First-principles data

HSE06 ΔSCF on r2SCAN+rVV10 geometries gives a surface Hf atom (bonded to 6 O, and to O of the adsorbate; 1.8 Å below the adsorbate-free surface's top heavy atom; one of 2 alike) beside the adsorbed product of the step O-Hf(OtBu)3* + H2O → O-Hf(OH)(OtBu)2* + tBuOH (earlier: Hf(OtBu)4 binds at O-H and loses OtBu as tBuOH) on hydroxylated m-HfO2(-111) slab with 2.3 singly coordinated and 2.3 bridge-bonded OH groups per nm² of surface (0.76 nm⁻² coverage) (remark: its lab check passed, but had no case like this; the product may have lower forms; less sure for a transition metal in a compound) a ΔEB(Hf 4f7/2) relative to the substrate line of 0.19 eV.
PBEsol on rescaled r2SCAN geometries gives a bromine interstitial (Br_i) in iridium monosilicide (Pnma) (alternative low-energy Br site with 4 Ir + 5 Si neighbours, host Si/Ir atoms pushed off their lattice sites, 1.07 Å from the closest ideal Ir site) (remark: not checked against measurements; the lowest interstitial has a host atom off its site, which may take a high barrier to reach; the small cell strains the interstitial, raising its energy) an E − E_ref (no ZPE, ref. = most stable site in r2SCAN, with Br adjacent to 6 Ir + 3 Si and host Si moved off-lattice) of -0.23 eV.
HISS gives an N dangling bond (backed by two Si and one Ga) near the interface of Si3N4 on the polar faces of GaN (Si3N4/GaN interface #1 (Ga-polar, (0001)), 1.4 Å on the amorphous Si3N4 side) (remark: one site in one model; the carrier is trapped on other atoms nearby; the same calculation in HSE06 missed its lab check) a defect transition level (0/-1) above EV of GaN of 1.63 eV.
DD-PBE0 on r2SCAN+rVV10 geometries predicts that (Zn, Ta) co-doped rutile TiO2 with 1 Zn and 2 Ta on Ti sites in 16 formula units (lowest-energy arrangement identified, zero stress, space group Cm (No. 8)) (remark: not checked against measurements; the rutile cell can't hold a distortion that may lower it) has a calculated band gap of 3.1 eV.